First-principles data

According to LAK ΔSCF on r²SCAN geometries, an O atom (neighbours Ga at 1.83 Å (which has 4 O), Zn at 1.94 Å (4 O), In at 2.35 Å (6 O), In at 2.50 Å (6 O); 2.53 Å from the defect) at an O vacancy (charge +2; the missing O was bonded to 2 In and 1 Ga; nearest metals Ga at 2.3 Å, In at 2.5 Å, In at 2.6 Å, Zn at 2.9 Å and In at 3.1 Å) in amorphous indium gallium zinc oxide with an atomic ratio of In:Ga:Zn = 3:2:1 (remark: not checked against measurements; a learned potential made the glass; without the cell's charged background, about 0.2 eV higher per unit of positive charge) has a ΔE_B(O 1s) with respect to the pristine-film O average of 0.37 eV. At the r²SCAN ΔSCF on HSE06 geometries level, an O atom (bonded to 3 Hf at 2.02 to 2.09 Å; 2.5 Å from the defect's centre; 3.3 Å into the monoclinic HfO2 from the interface) at an O vacancy (charge -2; 2.5 Å into the monoclinic HfO2 from the interface) in a stack of amorphous SiO2 with a monoclinic HfO2(001) overlayer (remark: atoms' shifts narrowly missed their lab check; one small model of the interface) shows an O 1s core-level shift (CLS) referenced to the same atom in the defect-free cell of -0.65 eV. At the r²SCAN ΔSCF on HSE06 geometries level, an O atom (bonded to 1 Si at 1.64 Å and 2 Zr at 2.13 to 2.23 Å; 4.9 Å from the defect's centre; 0.1 Å into the amorphous ZrO2 from the interface) at an O vacancy (charge +1; spin moment 1 μB; 2.8 Å into the amorphous ZrO2 from the interface) in a stack of amorphous ZrO2 on amorphous SiO2 (remark: atoms' shifts narrowly missed their lab check; one small model of the interface; the mean of any spin-split line; includes a wider rearrangement of the stack; atoms move off their sites) shows an O 1s core-level shift (CLS) referenced to the same atom in the defect-free cell of 0.83 eV. According to PBEsol ΔSCF on HSE06 geometries, an O atom (bonded to 3 Al at 1.79 to 1.82 Å; 2.6 Å from the defect's centre; 5.3 Å into the amorphous Al2O3 from the other interface) at an O vacancy with added N (charge 0; spin moment 1 μB; 5.2 Å into the amorphous Al2O3 from the interface) in a stack of amorphous Al2O3 on amorphous InGa3Zn2O8 (remark: atoms' shifts narrowly missed their lab check; one small model of the interface; the mean of any spin-split line; includes a wider rearrangement of the stack) has an O 1s core-electron binding energy shift (ΔCEBE), zeroed at the interior average of the amorphous Al2O3 film without the defect of -0.19 eV. At the HSE06 ΔSCF level, an O atom (bonded to 1 H at 1.00 Å, 2 Hf at 2.12 to 2.56 Å and 1 Zn at 2.17 Å; bonded to the added H; 1.0 Å into the amorphous HfO2 from the interface) at Al on In's site with added H (charge +1; 0.6 Å into the amorphous In3GaZn2O8 from the interface) in a stack of amorphous In3GaZn2O8 capped with amorphous HfO2 (remark: atoms' shifts narrowly missed their lab check; one small model of the interface) shows an O 1s core-electron binding energy shift (ΔCEBE), zeroed at the interior average of the amorphous HfO2 film without the defect of 1.19 eV. At the HSE06 ΔSCF on HSE06+D3(BJ) geometries level, an O atom (bonded to 3 Hf at 2.00 to 2.30 Å; 3.5 Å from the defect's centre; 6.7 Å into the amorphous HfO2 from the interface) at an O vacancy (charge +2; 6.2 Å into the amorphous HfO2 from the interface) in a stack of non-crystalline HfO2 on top of a single WS2 monolayer (remark: atoms' shifts narrowly missed their lab check; one small model of the interface; includes a wider rearrangement of the stack) shows an O 1s core-level shift (CLS) referenced to the same atom in the defect-free cell of 0.96 eV. According to r²SCAN ΔSCF on r²SCAN+rVV10 geometries, a surface O atom (bonded to O and 3 La; 2.7 Å below the adsorbate-free surface's top heavy atom) beside reacted ClF3 (split into ClF2 (on La) and F (on La)) on hydroxylated h-La2O3(0001) with 10.0 OH nm⁻² (at a coverage of 0.83/nm²) (remark: its lab check passed, but had no case like this; one of several forms of this termination; the surface is metastable, as it has a lower form; the substrate's O line converged slowly; other products may be lower; a little less sure, as it converged slowly) has a ΔBE(O 1s) vs. the substrate peak of 2.93 eV and a final-state contribution to the O 1s core-level shift relative to the substrate peak of 0.46 eV. According to r²SCAN ΔSCF, the Sr_Hf-H_i complex in HZO (HfZrO4) in Pc (polar orthorhombic phase, Hf and Zr in alternate (001) planes, charge -1, atom: O with 1 H at 0.97 Å, 1 Hf at 2.10 Å, 1 Zr at 2.26 Å and 1 Sr at 2.43 Å, 1.0 Å from the defect) (remark: such values missed their lab check) has an O 1s binding energy shift with respect to the corresponding site in the pristine bulk of 1.95 eV, an O 1s XPS chemical shift vs. the mean of all oxygen sites in the defect-free crystal of 1.73 eV, an initial-state O 1s binding-energy shift with respect to the corresponding site in the pristine crystal of 1.15 eV and a ΔE_B(O 1s) due to final-state effects (vs. the same site in the pristine host) of 0.80 eV.